Mg2Cd3S3Se2 (Imm2) by TM => calculated largest spacing between adjacent energy levels near the Fermi level 1.547 eV, calculated E_LUMO − E_HOMO 1.547 eV
ScO2 (C2/m) by HSE06 hybrid DFT => calculated largest spacing between adjacent energy levels near the Fermi level 5.231 eV, calculated E_LUMO − E_HOMO 5.231 eV
CdHg3Se3Te (R3m), neutral Te-on-Cd antisite, 32-atom cell by HSE06 hybrid DFT (remark: doubtful: the step to a band edge, which was taken from another method's bands, may not hold here) => calculated largest spacing between adjacent energy levels near the Fermi level 0.324 eV
GaB2P3 (Cm) by PBEsol0 => calculated largest spacing between adjacent energy levels near the Fermi level 1.676 eV, calculated E_LUMO − E_HOMO 1.676 eV